DFT results

Compound	Symmetry	System	Theory	Remark	Fermi contact hyperfine parameter a of ¹¹⁵In [MHz]	Anisotropic ¹¹⁵In hyperfine interaction constant b (A∥ = a + 2b) [MHz]
bixbyite In2O3	Ia-3	N on O's site next to Zn on In's site, charge +3, spin 1/2, on the In site with 6 O at a mean 2.19 Å, about C1 symmetry, nucleus: In with 6 O at 2.11 to 2.36 Å, 3.43 Å from the atom with the most spin	DD-PBE0 on HSE06 geometries	the isotropic part lacks core polarization	34.5	3.94
zinc-blende InP	F-43m	P on In's site next to P on In's site, charge -1, spin 1/2, about C1 symmetry, nucleus: In with 4 P at 2.55 to 2.58 Å, 3.83 Å from the atom with the most spin	r2SCAN on HSE06 geometries	this charge is never the stable one; the isotropic part lacks core polarization; in a test radical the isotropic part was over 25% off the all-electron value	193	5.84